Computed values

crystal	symmetry	system	functional	remark	result
InAlSb2	R3m	+2% biaxial strain in the (0001) plane, other dimensions held	mBJ	-	hole effective mass m_h* harmonically averaged over directions 0.130 m_e
CaB4O7	No. 63	-	DFT (PBEsol)	-	hole effective mass m_h* harmonically averaged over directions 2.726 m_e
BaSbH	No. 1	-	AM05	doubtful	hole effective mass m_h* harmonically averaged over directions 0.541 m_e
CdZn3S2Se2	No. 25	-	DFT (r2SCAN)	-	hole effective mass m_h* harmonically averaged over directions 0.365 m_e; Voigt–Reuss–Hill shear modulus 26.79 GPa; Young's modulus (Voigt–Reuss–Hill average) 70.93 GPa; VRH Poisson's ratio 0.324; longitudinal sound velocity v_l (polycrystalline) 4.582 km s⁻¹
C6H18Cl4P2Si	No. 14	at 2 GPa	PBEsol+D3	doubtful	hole effective mass m_h* harmonically averaged over directions 3.517 m_e
thallium lithium chromium hydride Tl2LiCrH6	No. 164	-	mTASK	-	hole effective mass m_h* harmonically averaged over directions 0.690 m_e; largest local magnetic moment (spin contribution) 3.225 μB
GeSnSeTe	No. 186	-	HLE17	-	hole effective mass m_h* harmonically averaged over directions 0.446 m_e
Zr2TiS3Se3	R3	-	r²SCAN+D3(BJ)	-	hole effective mass m_h* harmonically averaged over directions 0.281 m_e
RbHgCO3F	No. 187	on the lattice of RbCdCO3F	r²SCAN+D3(BJ)	doubtful	hole effective mass m_h* harmonically averaged over directions 1.755 m_e
Pb4SSe2Te	No. 160	-	DFT (r2SCAN)	doubtful	hole effective mass m_h* harmonically averaged over directions 0.143 m_e
rubidium lanthanum yttrium oxide Rb2LaYO4	No. 10	-	DFT (PBEsol)	-	hole effective mass m_h* harmonically averaged over directions 1.076 m_e; Voigt–Reuss–Hill shear modulus 43.04 GPa; Young's modulus (Voigt–Reuss–Hill average) 109.3 GPa; VRH Poisson's ratio 0.269; longitudinal sound velocity v_l (polycrystalline) 5.055 km s⁻¹
C12H12N2Te2	No. 2	+1.2% uniaxial strain along [001]	r²SCAN+D3(BJ)	-	hole effective mass m_h* harmonically averaged over directions 1.334 m_e